Calculated properties

- amorphous SiO2 with a methylated surface, used as a model of SiOCH, having 2.8 Si-CH3 and 1.4 OH per square nanometer, reaction O-H* + HBpin → O-B(pin)* + H2 (HBpin = pinacolborane), 1.45 nm² cell, gas at 10 Pa: transition-state theory on optB88-vdW//r²SCAN+rVV10 (remark: r2SCAN+rVV10 missed its lab check on sticking probabilities; one patch of a glass that a learned potential made; the slab may have a lower form) Arrhenius activation energy Ea with the adsorbed state as initial state, T = 250 °C 1.67 eV, log10 of the rate constant from the adsorbed state in s⁻¹ at 250 °C -3.6, common logarithm of the rate coefficient for the reverse process (per second) at 250 °C -12.5, log10 of the reaction probability at 250 °C -12.8
- bare Cu(111), reaction HfCp(NMe2)3 → C11H22HfN3* + H* (by C-H scission; HfCp(NMe2)3 = (cyclopentadienyl)tris(dimethylamido)hafnium) at a full inhibitor layer of methanesulfonic acid (bound by MeSO3H → CH3SO3* + ½ H2; 5.4 per nm²), 1.48 nm² cell, gas at 10 Pa: transition-state theory on r²SCAN+rVV10 (remark: not checked against measurements; a spectator ligand has slipped on or left its metal; an unconfirmed saddle; the inhibitors move aside, over an unknown barrier; the reference layer relaxed to a lower form; with estimated vibrations) Arrhenius activation energy Ea with the adsorbed state as initial state, T = 250 °C 1.62 eV, log10(ν / s⁻¹) of the reaction out of the adsorbed state at 250 °C 12.7, log10 of the rate constant from the adsorbed state in s⁻¹ at 250 °C -2.9, common logarithm of the rate coefficient for the reverse process (per second) at 250 °C 1.9, log10 of the reaction probability at 250 °C -16.0
- Co(0001) (clean surface), reaction BuSH → SBu* + H* (by S-H scission; BuSH = butanethiol), 0.84 nm² cell, gas at 10 Pa: transition-state theory on r²SCAN+rVV10 (remark: this method missed its lab check on sticking probabilities) Arrhenius activation energy Ea with the adsorbed state as initial state, T = 250 °C 0.22 eV, log10(ν / s⁻¹) of the reaction out of the adsorbed state at 250 °C 12.4, log10 of the rate constant from the adsorbed state in s⁻¹ at 250 °C 10.3, common logarithm of the rate coefficient for the reverse process (per second) at 250 °C -0.4, log10 of the reaction probability at 250 °C 0.0
- Si0.5Ge0.5(100)-(2×1), with one H on each dimer atom, reaction Ge2H6 → GeH2(GeH3)* + H* (opening one of the surface's Si-Ge bonds), 1.22 nm² cell, gas at 10 Pa: transition-state theory on rev-vdW-DF2//r²SCAN+rVV10 (remark: this method missed its lab check on sticking probabilities; one random arrangement of the alloy; with estimated vibrations) Arrhenius activation energy Ea with the adsorbed state as initial state, T = 250 °C 1.79 eV, log10 of the rate constant from the adsorbed state in s⁻¹ at 250 °C -4.5, common logarithm of the rate coefficient for the reverse process (per second) at 250 °C -6.2, log10 of the reaction probability at 250 °C -18.0